Computed values

| Formula | Space group | Method | Result |
|---|---|---|---|
| CrMnAs | F-43m | DFT (r2SCAN) | imaginary part of the dielectric constant due to interband transitions at 0.5 eV 43; imaginary part of the dielectric constant due to interband transitions at 0.75 eV 12; imaginary part of the dielectric constant due to interband transitions at 1 eV 7.6; imaginary part of the dielectric constant due to interband transitions at 1.25 eV 7.9; imaginary part of the dielectric constant due to interband transitions at 1.5 eV 8.3; imaginary part of the dielectric constant due to interband transitions at 2 eV 9.6 |
| FeCoP | P-62m | DFT (r2SCAN) | imaginary part of the dielectric constant due to interband transitions at 0.5 eV 10; imaginary part of the dielectric constant due to interband transitions at 0.75 eV 23; imaginary part of the dielectric constant due to interband transitions at 1 eV 37; imaginary part of the dielectric constant due to interband transitions at 1.25 eV 48; imaginary part of the dielectric constant due to interband transitions at 1.5 eV 34; imaginary part of the dielectric constant due to interband transitions at 2 eV 25 |
| LaPd2Al4Si | P4/nmm | DFT (r2SCAN) | imaginary part of the dielectric constant due to interband transitions at 0.5 eV 79; imaginary part of the dielectric constant due to interband transitions at 0.75 eV 41; imaginary part of the dielectric constant due to interband transitions at 1 eV 27; imaginary part of the dielectric constant due to interband transitions at 1.25 eV 20; imaginary part of the dielectric constant due to interband transitions at 1.5 eV 12; imaginary part of the dielectric constant due to interband transitions at 2 eV 13 |
| MgVRuRh | F-43m | DFT (r2SCAN) | imaginary part of the dielectric constant due to interband transitions at 0.5 eV 48; imaginary part of the dielectric constant due to interband transitions at 0.75 eV 48; imaginary part of the dielectric constant due to interband transitions at 1 eV 44; imaginary part of the dielectric constant due to interband transitions at 1.25 eV 43; imaginary part of the dielectric constant due to interband transitions at 1.5 eV 44; imaginary part of the dielectric constant due to interband transitions at 2 eV 44 |
| CoGa2Se4 | P-3m1 | r2SCAN+rVV10 | imaginary part of the dielectric constant due to interband transitions at 3 eV 5.8; imaginary part of the dielectric constant due to interband transitions at 5 eV 11 |
| PdAlTe2 | R3m | r2SCAN+rVV10 | imaginary part of the dielectric constant due to interband transitions at 0.5 eV 18; imaginary part of the dielectric constant due to interband transitions at 0.75 eV 35; imaginary part of the dielectric constant due to interband transitions at 1 eV 9.3; imaginary part of the dielectric constant due to interband transitions at 1.25 eV 8.2; imaginary part of the dielectric constant due to interband transitions at 1.5 eV 6.4; imaginary part of the dielectric constant due to interband transitions at 2 eV 5.2 |
| ZrCuSi2 | I4/mmm | DFT (r2SCAN) | imaginary part of the dielectric constant due to interband transitions at 3 eV 17; imaginary part of the dielectric constant due to interband transitions at 5 eV 11 |
| cubic antiperovskite Ni3ZnN | - | DFT (r2SCAN) | imaginary part of the dielectric constant due to interband transitions at 3 eV 11; imaginary part of the dielectric constant due to interband transitions at 5 eV 12 |
| Mg6RhAg2 | P-3m1 | DFT (r2SCAN) | imaginary part of the dielectric constant due to interband transitions at 0.5 eV 81; imaginary part of the dielectric constant due to interband transitions at 0.75 eV 39; imaginary part of the dielectric constant due to interband transitions at 1 eV 20; imaginary part of the dielectric constant due to interband transitions at 1.25 eV 16; imaginary part of the dielectric constant due to interband transitions at 1.5 eV 17; imaginary part of the dielectric constant due to interband transitions at 2 eV 20 |
| Ce3Ni6Si2 | Im-3m | DFT (r2SCAN) | imaginary part of the dielectric constant due to interband transitions at 0.5 eV 81; imaginary part of the dielectric constant due to interband transitions at 0.75 eV 66; imaginary part of the dielectric constant due to interband transitions at 1 eV 41; imaginary part of the dielectric constant due to interband transitions at 1.25 eV 30; imaginary part of the dielectric constant due to interband transitions at 1.5 eV 33; imaginary part of the dielectric constant due to interband transitions at 2 eV 25 |
| CaHg4F12 | I4/mmm | DFT (r2SCAN) | imaginary part of the dielectric constant due to interband transitions at 3 eV 0.37; imaginary part of the dielectric constant due to interband transitions at 5 eV 1.8 |
| Pa | I4/mmm | DFT (r2SCAN) | imaginary part of the dielectric constant due to interband transitions at 3 eV 21; imaginary part of the dielectric constant due to interband transitions at 5 eV 12 |